Simulation summary

| compound | space group | case | functional | remark | result |
|---|---|---|---|---|---|
| sulvanite-type copper vanadium telluride | - | hole transport | HSE06+SOC | - | highest power factor over relaxation time (with a coefficient of at least 100 microvolt per K, 300 K) 5.7 ×10¹⁰ W/(m K² s) |
| ZnGaSnSb3 | Imm2 | holes | r2SCAN+SOC | The undoped crystal's own electrons and holes change the coefficient by 10 μV/K or more up to 10¹⁹ per cm³ at 300 K, up to 10²⁰ at 600 K and up to 10²⁰ at 900 K, and the second set's often at heavier doping and lower temperature too. Those values, of which some even have their sign reversed, hang on the gap, and on giving electrons and holes the same relaxation time. r2SCAN can close a real gap | highest power factor over relaxation time (300 K) 4.1 ×10¹⁰ W/(m K² s); highest power factor over relaxation time (600 K) 15 ×10¹⁰ W/(m K² s); highest power factor over relaxation time (900 K) 30 ×10¹⁰ W/(m K² s) |
| As2CuMg2O8 | P-1, #2 | - | r2SCAN | - | isochoric specific heat at 298 K 0.593 J/(g K) |
| Na2S·5H2O | Cmcm, #63 | - | r2SCAN and r2SCAN+rVV10 | - | highest polar longitudinal frequency 3582 cm-1 |
| GaNb5Sb2 | I4/mcm, #140 | inner-shell 3d5/2 electrons of Sb atoms | HSE06 | - | binding energy from the Fermi level 525.60 eV |
| wadeite-type potassium tetrasilicate | - | temp. 300 K | r2SCAN | - | lattice thermal conductivity within one 100 nm grain (a) 2.8 W/(m K); lattice thermal conductivity within one 100 nm grain (b) 2.8 W/(m K); lattice thermal conductivity within one 100 nm grain (c) 5.7 W/(m K) |
| hexagonal barium dibromide | - | - | r2SCAN and r2SCAN+rVV10 | signs depend on the cell's orientation | Pockels coefficient (r11) 0.41 pm/V |
| Ba2EuO6Sb | Fm-3m, #225 | - | r2SCAN | - | formation energy -2.74 eV/atom |
| magnesium indium selenide | R-3m, #166 | hole transport | HSE06+SOC | - | highest power factor over relaxation time (300 K) 6.7 ×10¹⁰ W/(m K² s); highest power factor over relaxation time (600 K) 21 ×10¹⁰ W/(m K² s); highest power factor over relaxation time (900 K) 36 ×10¹⁰ W/(m K² s) |
| BaC2Ni | Amm2, #38 | - | r2SCAN | signs depend on the cell's orientation | piezoelectric strain coefficient (d15) -0.7 pC/N; piezoelectric strain coefficient (d24) -0.6 pC/N; piezoelectric strain coefficient (d31) 2.7 pC/N; piezoelectric strain coefficient (d32) 3.7 pC/N; piezoelectric strain coefficient (d33) -3.6 pC/N |
| CaO10P2Zn2 | C2/c, #15 | - | r2SCAN | - | vibrational free energy (50 K) 82 meV/atom; vibrational free energy (100 K) 79 meV/atom; vibrational free energy (200 K) 67 meV/atom; vibrational free energy (298 K) 48 meV/atom; vibrational free energy (600 K) -43 meV/atom; vibrational free energy (1000 K) -216 meV/atom |
| Ba2BiS5Sb | Cmc2_1, #36 | - | r2SCAN+SOC | The undoped crystal's own electrons and holes change the coefficient by 10 μV/K or more up to 10²⁰ per cm³ at 300 K, up to 10²⁰ at 600 K and up to 10²⁰ at 900 K, and the second set's often at heavier doping and lower temperature too. Those values hang on the gap, and on giving electrons and holes the same relaxation time. r2SCAN can close a real gap. HSE06 gives these bands a gap of 0.22 eV | undoped conductivity over relaxation time (a, 300 K) 1.5 ×10¹⁸ per Ω m s; undoped conductivity over relaxation time (a, 600 K) 4.0 ×10¹⁸ per Ω m s; undoped conductivity over relaxation time (a, 900 K) 7.3 ×10¹⁸ per Ω m s; undoped conductivity over relaxation time (b, 300 K) 1.2 ×10¹⁸ per Ω m s; undoped conductivity over relaxation time (b, 600 K) 2.6 ×10¹⁸ per Ω m s; undoped conductivity over relaxation time (b, 900 K) 3.7 ×10¹⁸ per Ω m s |
| MgCrO(PO4) | C2/c | - | HSE06 | - | electronic permittivity 3.18; refractive index 1.78; birefringence 0.151; reflectance below the gap 0.079; electronic polarisability 8.97 Å³ per formula unit |
| CdInSbTe | R3m, #160 | temp. 600 K | r2SCAN+rVV10 | - | lattice thermal conductivity 2.2 W/(m K); isotopically pure lattice thermal conductivity 2.2 W/(m K); lattice thermal conductivity in 100 nm grains 1.4 W/(m K); lattice thermal diffusivity 1.9 mm²/s; isochoric heat capacity 1.19 MJ/(m³ K); heat capacity weighted anharmonic linewidth percent of frequency 4.6 |
| Ca3Al3TaSi2O14 | P321 | electrons | HSE06+SOC | - | Seebeck coefficient at 900 K (doping 1e+18 per cm³) -792 μV/K; Seebeck coefficient at 900 K (doping 1e+19 per cm³) -593 μV/K; Seebeck coefficient at 900 K (doping 1e+20 per cm³) -394 μV/K; Seebeck coefficient at 900 K (doping 1e+21 per cm³) -190 μV/K |
| AgCoCr4Se8 | F-43m, #216 | temp. 600 K | r2SCAN | - | frequency below which heat is carried in 100 nm grains (50%) 44 cm-1; frequency below which heat is carried in 100 nm grains (90%) 118 cm-1 |